crystal & space group & case & theory & remark & result \\
\hline
Mg4PdZn2 & #166 & - & r²SCAN & - & V/N 18 Å3/atom \\
Al8PAs4Sb3 & R3m & on the lattice of Ga8PAs4Sb3 & HSE06 & - & calculated smallest direct gap 1.238 eV \\
CoPtAgAl3 & I4/mmm & - & GGA-PBEsol & - & formation energy from the elements -0.5 eV/atom \\
Sc2FeRu3C2P2 & #8 & under biaxial strain of -0.8% in the (100) plane & LDA & - & near-Fermi-level density of states (DOS, window half-width ≈ 0.2 eV) 0.407 states/eV per atom \\
Cu2Ag & #139 & - & TM & - & calculated energy gap 0.0 eV \\
MnFe4Pt3Pd4 & Pmmm & - & GGA-PBEsol & not the ground state; doubtful: it relaxed to a cell whose proportions differ from the given one's by over 8% & formation energy from the elements -0.1 eV/atom \\
InAl5P6 & C222 & -1.5% biaxial strain in the (001) plane & r²SCAN & - & a-axis lattice constant 5.454 Å; unit-cell edge length b 16.37 Å; c-axis lattice parameter 5.622 Å; ρ 2.882 g/cm³; mean distance to the closest neighbouring atom 2.371 Å; shortest P–neighbor distance in the first coordination shell 2.354 Å \\
Mn3Fe2Ni2 & #160 & - & r²SCAN & - & V/N 10 Å3/atom \\
LiInGeS4 & #82 & - & GAM & - & bulk modulus 27 GPa \\
Ba4Ca2SnGeTe8 & #12 & - & r²SCAN & - & V/N 37 Å3/atom \\
SrHfP2O8 & #164 & - & HSE06 & - & calculated smallest direct gap 6.201 eV; m_h* (harmonic average over directions) 2.039 m_e \\
Ca2AuO2Cl & #166 & under biaxial strain of +1% in the (0001) plane & rSCAN & doubtful & m_h* (harmonic average over directions) 7.284 m_e \\
YGe3 & #139 & - & HSE06 & - & V/N 20 Å3/atom \\
LaBi2O4Cl & #123 & - & TASK & - & m_h* (harmonic average over directions) 1.134 m_e; median of the energy distribution of optical transitions 7.919 eV \\
Mo2IrCo2Pt3 & #25 & - & r²SCAN & - & formation energy from the elements -0.2 eV/atom \\
Ga3N2P & #155 & same cell size and shape as Ga3N2As & HSE12s & - & calculated smallest direct gap 3.009 eV; m_h* (harmonic average over directions) 1.744 m_e \\
Hf2ZrTiO8 & #6 & - & r²SCAN & - & m_h* (harmonic average over directions) 2.777 m_e \\
zinc-blende tungsten mononitride & - & - & LAK & - & near-Fermi-level density of states (DOS, window half-width ≈ 0.2 eV) 0.909 states/eV per atom; average Fermi velocity 4.675 10⁵ m/s \\
Ag2Sb2MnSe6 & #12 & - & r²SCAN & - & longitudinal sound speed in the polycrystalline material 3.505 km/s; polycrystalline transverse sound velocity 1.839 km/s; θ_D^el 212.5 K \\
strontium nickelate (SrNiO3) & #186 & - & SCAN0 & - & calculated smallest direct gap 4.285 eV \\
SbInO3 & #62 & under +2.4% shear between [010] and [001] & evGW0@r2SCAN & - & calculated smallest direct gap 3.219 eV \\
InAl6P2As5 & Imm2 & - & r²SCAN & - & m_h* (harmonic average over directions) 0.328 m_e \\
MgZnS2 & Pmc21 & -2.4% uniaxial strain along [010] & r²SCAN & - & average electron effective mass 0.24 m_e \\
C3H5Br5NNb & #33 & - & LDA & doubtful & m_h* (harmonic average over directions) 4.572 m_e \\